Simulation summary

Compound	Space group	Case	Functional	Remark	Result
monoclinic Mn₂Zn₅ intermetallic	C2/c	-	r2SCAN	40% if the elements aren't told apart	share of the equilibrium shape on its main form of face 21 %
tetragonal Hf₅BN₄	I4/m	-	PBEsol	94% if the elements aren't told apart	share of the equilibrium shape on its main form of face 60 %
orthorhombic samarium iron cobalt boride (SmFe₂Co₂B)	Cmm2	face: (1 0 1)	r2SCAN	31% if the elements aren't told apart	share of the equilibrium shape on its main form of face 17 %
Zr4NbC5	I4/mmm	-	r2SCAN	100% if the elements aren't told apart	share of the equilibrium shape on its main form of face 68 %
rhombohedral Nb₃Mo₃Al₂ intermetallic	R32	-	r2SCAN	49% if the elements aren't told apart	share of the equilibrium shape on its main form of face 24.7 %
MnFe2Co3	P4/mmm	-	r2SCAN	37% if the elements aren't told apart	share of the equilibrium shape on its main form of face 22 %
monoclinic Sc₂Mn₃Ir intermetallic	C2/m	-	r2SCAN	31% if the elements aren't told apart	share of the equilibrium shape on its main form of face 19 %
monoclinic MnNiNd₂Ca₂O₈	P2₁	-	r2SCAN	-	share of the equilibrium shape on its main form of face 30 %
orthorhombic Zr₄CN₃	Cmmm	-	r2SCAN	99% if the elements aren't told apart	share of the equilibrium shape on its main form of face 65 %
orthorhombic Mn₂Pd₆Cu intermetallic	Immm	-	r2SCAN	71% if the elements aren't told apart	share of the equilibrium shape on its main form of face 40.3 %
tetragonal promethium mercury selenide (Pm₂HgSe)	P4/mmm	-	r2SCAN	83% if the elements aren't told apart	share of the equilibrium shape on its main form of face 56 %
orthorhombic scandium niobium carbide (ScNb₃C₄)	Cmmm	-	r2SCAN	100% if the elements aren't told apart	share of the equilibrium shape on its main form of face 67 %
monoclinic cadmium zinc selenide (CdZn₂Se₃)	Cc	-	r2SCAN+rVV10	-	share of the equilibrium shape on its main form of face 33 %; sphericity of the equilibrium shape 0.90
Nd4InSe3	I4/mmm	-	r2SCAN	100% if the elements aren't told apart	share of the equilibrium shape on its main form of face 68 %
tetragonal Y₄SiS₃	I4/mmm	-	r2SCAN+rVV10	94% if the elements aren't told apart	share of the equilibrium shape on its main form of face 64 %
rhombohedral Ta₈Ir intermetallic	R-3	-	r2SCAN	67% if the elements aren't told apart	share of the equilibrium shape on its main form of face 34.6 %
monoclinic magnesium aluminum oxide (Mg₅Al₇O₁₆)	P2/m	-	r2SCAN	72% if the elements aren't told apart	share of the equilibrium shape on its main form of face 42 %
LaSn5	Pmma	-	r2SCAN+rVV10	-	share of the equilibrium shape on its main form of face 35 %; elongation of the equilibrium shape 1.05
monoclinic hafnium zirconium carbide (HfZrC)	C2/m	-	r2SCAN	67% if the elements aren't told apart	share of the equilibrium shape on its main form of face 46 %
tetragonal Mg₃TaIr₄ intermetallic	P4/mmm	-	r2SCAN	63% if the elements aren't told apart	share of the equilibrium shape on its main form of face 39 %
monoclinic zirconium nickel phosphide (Zr₂NiP)	P2₁/m	-	r2SCAN	66% if the elements aren't told apart	share of the equilibrium shape on its main form of face 35.9 %
FeCo4	I4/m	-	r2SCAN	71% if the elements aren't told apart	share of the equilibrium shape on its main form of face 47 %
orthorhombic lithium indium iodide (LiIn₂I₃)	Pnma	-	r2SCAN	-	share of the equilibrium shape on its main form of face 28 %; flatness of the equilibrium shape 1.22; elongation of the equilibrium shape 1.101; sphericity of the equilibrium shape 0.93; formation energy of a 5 nm particle -0.761 eV per atom
rhombohedral Ta₂V₃Ru intermetallic	R-3m	-	r2SCAN+rVV10	43% if the elements aren't told apart	share of the equilibrium shape on its main form of face 16 %